First-principles data

According to DFT (PBEsol), Co2CsS2 (I4/mmm, no. 139) has a theoretical band gap of 0.00 eV.

According to DFT (PBEsol), a (11-20) slab of ordered In0.25Al0.75Sb (R3m, no. 160) (11.1 Å slab) has a theoretical band gap of 0.47 eV.

At the rMS-RPBEl level, a (001) slab of Al2PtBa (Cmcm, no. 63) (14.6 Å slab) shows a theoretical band gap of 0.00 eV.

According to HISS, Bi6Y5La (C2/m, no. 12) has a theoretical band gap of 0.00 eV.

According to HSE06 hybrid DFT, AuMn4C2As (P-6m2, no. 187) has a theoretical band gap of 0.00 eV.

According to r2SCAN meta-GGA, Mg5SrP4 (P-3m1, no. 164) has a theoretical band gap of 1.61 eV.

According to HSE06 hybrid DFT, the (110) surface of Y3Ru2Ni (P4/mmm) (9.5 Å film) has a theoretical band gap of 0.00 eV.

At the HISS level, a (11-20) slab of ordered In0.5Al0.5P0.5Sb0.5 (P3m1, no. 156) (10.6 Å slab) shows a theoretical band gap of 1.58 eV.